DFT results

Compound & Space group & System & Functional & Remark & Result \\
\hline
TiMoGe4 & P2/c & - & BLYP & - & density of states within about 0.4 eV of the Fermi level 0.515 states/eV per atom \\
GeBi2Ga2Te7 & P3m1 & at 6 GPa & rev-vdW-DF2 & doubtful: the average over energy may be far from the value at the Fermi level itself, and can even change the other way & density of states within about 0.4 eV of the Fermi level 0.356 states/eV per atom \\
thiospinel CuTi2S4 & - & - & GFN1-xTB (tight binding) & - & density of states within about 0.4 eV of the Fermi level 1.014 states/eV per atom \\
CdZnW4O10 & Amm2 & - & r2SCAN & - & density of states within about 0.4 eV of the Fermi level 0.256 states/eV per atom \\
Co3NiSi8 & C2/m & ε_biax = -0.5% in the (001) plane & PBE & - & density of states within about 0.4 eV of the Fermi level 0.281 states/eV per atom; energy relative to the unstrained cell 0.518 meV/atom; mean in-plane stress, positive in tension -1.214 GPa \\
Mo3CrN4 & P-6m2 & P3m1 ordering, 6% unlike pairs & PBEsol & - & density of states within about 0.4 eV of the Fermi level 0.565 states/eV per atom; energy relative to the P-3m1 order 1.253 meV/atom \\
FeCoNi2 & Pmm2 & - & vdW-DF & - & density of states within about 0.4 eV of the Fermi level 0.869 states/eV per atom; spin polarisation near the Fermi level -57.78 %; largest spin moment on one atom 2.904 μB \\
ZrGeTiSiS8 & I-4m2 & under 10 GPa pressure & PBEsol & doubtful & density of states within about 0.4 eV of the Fermi level 0.372 states/eV per atom \\
PbSi2Ge3 & Cm & ε_biax = +2.25% in the (100) plane & PBEsol & - & density of states within about 0.4 eV of the Fermi level 0.137 states/eV per atom; energy relative to the unstrained cell 7.571 meV/atom; mean in-plane stress, positive in tension 2.152 GPa \\
MnFe2Co4Ni5 & Pmmm & uniaxial [001] strain of +1.2% & LDA & - & density of states within about 0.4 eV of the Fermi level 1.214 states/eV per atom; spin polarisation near the Fermi level -8.18 %; largest spin moment on one atom 2.585 μB \\
HfTaC2 & C2/m & P4/mmm ordering & LDA & - & density of states within about 0.4 eV of the Fermi level 0.272 states/eV per atom \\
Ruddlesden-Popper Sr3Mo2O7 & I4/mmm & - & PBEsol & - & density of states within about 0.4 eV of the Fermi level 0.351 states/eV per atom \\
Hf2PtNiSi2 & P21/m & lattice fixed to that of Ti2PtNiSi2 & PBE & - & density of states within about 0.4 eV of the Fermi level 0.310 states/eV per atom \\
Nb2WMoSe8 & Imm2 & +3% biaxial strain in the (010) plane & PBE+D3(BJ) & doubtful & density of states within about 0.4 eV of the Fermi level 0.400 states/eV per atom \\
Hf2WTaO8 & Cmmm & - & LAK & doubtful & density of states within about 0.4 eV of the Fermi level 0.457 states/eV per atom \\
ordered Hf0.5Zr0.5N & P-6m2 & P-6m2 ordering, 50% unlike pairs & PBE & - & density of states within about 0.4 eV of the Fermi level 0.243 states/eV per atom \\
Bi2Te & P-3m1 & - & PBEsol & doubtful & density of states within about 0.4 eV of the Fermi level 0.534 states/eV per atom \\
ZrTiSi4 & Pmmn & +2% biaxial strain in the (010) plane & TPSS & - & density of states within about 0.4 eV of the Fermi level 0.288 states/eV per atom \\
NbMoN2 & P-3m1 & - & PBE & - & density of states within about 0.4 eV of the Fermi level 0.378 states/eV per atom \\
Ti8CN3 & C222 & - & PBEsol & - & density of states within about 0.4 eV of the Fermi level 0.508 states/eV per atom \\
HfTiNb2Si8 & Imm2 & - & r2SCAN & - & density of states within about 0.4 eV of the Fermi level 0.370 states/eV per atom \\
Ge7C & P3m1 & applied [0001]–[1-100] shear of +4.5% & GFN1-xTB (tight binding) & - & density of states within about 0.4 eV of the Fermi level 0.178 states/eV per atom; energy relative to the unstrained cell 2.996 meV/atom; shear stress 1.043 GPa \\
W2MoN3 & P3m1 & ε_biax = +1% in the (0001) plane & AM05 & - & density of states within about 0.4 eV of the Fermi level 0.674 states/eV per atom; mean in-plane stress, positive in tension 4.060 GPa \\
TiTaNb5N7 & I4mm & +3.6% shear strain between [001] and [100] & r2SCAN & - & density of states within about 0.4 eV of the Fermi level 0.432 states/eV per atom \\